Computed values

Task: estimate the r2SCAN with HSE06 band edges result for Zn at a substitutional site in cubic diamond (carbon) (under the most favorable growth conditions for the defect).
Answer: formation energy with Fermi level in mid gap 9.39 eV

Q: What does r2SCAN+rVV10 shifted to the HSE06 gap give for triclinic C<sub>34</sub>H<sub>38</sub>N<sub>4</sub>O<sub>2</sub> (P-1)?
A: The efficiency of an ideal solar cell 0.5 μm thick by direct absorption is 19.3 %.

Q: What does HSE06 with spin–orbit coupling give for trigonal Sn<sub>2</sub>Bi<sub>2</sub>Te<sub>5</sub> (P-3m1)?
A: The undoped Seebeck coefficient with scattering by density of states (300 K) is -8 μV/K.

Q: What does r²SCAN give for ZrAsO4 (Cm)?
A: The rms displacement at 298 K (O, a) is 0.100 Å, the rms displacement at 298 K (O, b) is 0.107 Å and the rms displacement at 298 K (O, c) is 0.101 Å.

Q: What does HSE06 with spin–orbit coupling give for orthorhombic Ba<sub>5</sub>P<sub>2</sub>O<sub>2</sub> (Ima2)?
A: The undoped conductivity over relaxation time (900 K) is 7.4e-05 ×10¹⁸ per Ω m s.

Q: What does r²SCAN give for tetragonal Ir<sub>2</sub>RuFe (P4/mmm)?
A: The field gradient Vzz (Ir) is 5.00 ×10²¹ V/m², the field gradient's asymmetry (Ir) is 0.00, the quadrupole coupling size (Ir) is 98.7 MHz and the highest NQR line (Ir) is 49.3 MHz.

Q: What does HSE give for rhombohedral Zn<sub>3</sub>Ba<sub>2</sub>KF<sub>12</sub> (R-3m)?
A: The sizes of the largest moments within atomic spheres (Zn) is 0.10 μB.

Q: What does r2SCAN with HSE06 band edges give for a Zr atom occupying a La lattice site in orthorhombic NbMg<sub>2</sub>LaN<sub>4</sub> (Pmn2<sub>1</sub>) (remark: further charges may be stable)?
A: The transition level below conduction band (+1/0) is 0.50 eV.

Q: What does r2SCAN+rVV10 with HSE06 band edges give for R-3m Ge4As2Te7(0001) on R-3c LaAlO3(0001) (remark: this method missed its lab check)?
A: The conduction offset (film less substrate) is -2.20 eV.

Q: What does r2SCAN with spin–orbit coupling give for CrVS3 (R-3)?
A: The orbital moments (spins along [−0.57 1 0.33], Cr) is -0.013 μB, the orbital moments (spins along [−0.57 1 0.33], V) is -0.025 μB, the orbital moments (spins along [0.81 1 −0.17], Cr) is -0.014 μB and the orbital moments (spins along [0.81 1 −0.17], V) is -0.023 μB.

Task: estimate the r2SCAN+rVV10 result for a film of monoclinic As<sub>2</sub>S<sub>3</sub>(010) on hexagonal BaTiSi<sub>3</sub>O<sub>9</sub>(0001).
Answer: work of separation 0.18 J/m², shortest distance across 3.00 Å and interface dipole 0.03 eV

Q: What does HSE06 with spin–orbit coupling give for tetragonal Sn<sub>3</sub>Ba<sub>5</sub> (I4/mcm)?
A: The undoped Seebeck coefficient with scattering by density of states (300 K) is 4 μV/K.

Task: estimate the r²SCAN result for tetragonal Sc<sub>2</sub>La<sub>2</sub>Ge<sub>2</sub>N (I4/mmm).
Answer: energy above hull 0.0 meV/atom, cohesive energy 5.40 eV/atom, states at Fermi level 0.28 per eV per atom and unenhanced Sommerfeld coefficient 4.62 mJ/(mol K²)

Task: estimate the r2SCAN+rVV10 result for the Mössbauer signal from 193Ir nuclei in monoclinic IrLa<sub>4</sub>Te<sub>3</sub> (P2/c).
Answer: quadrupole splitting (Ir) 5.57 mm/s, field gradient Vzz (Ir) 36.0 ×10²¹ V/m² and field gradient's asymmetry (Ir) 0.13

Q: What does r²SCAN give for trigonal NaTeF<sub>6</sub> (P312)?
A: The nearest neighbours (Te–F) is 1.96 Å and the nearest neighbours (Na–F) is 2.30 Å.

Task: estimate the r²SCAN result for tetragonal Ir<sub>2</sub>TiHfCa (I-4m2).
Answer: field gradient Vzz (Ir) -29.1 ×10²¹ V/m², field gradient's asymmetry (Ir) 0.10, quadrupole coupling size (Ir) 574 MHz and highest NQR line (Ir) 287 MHz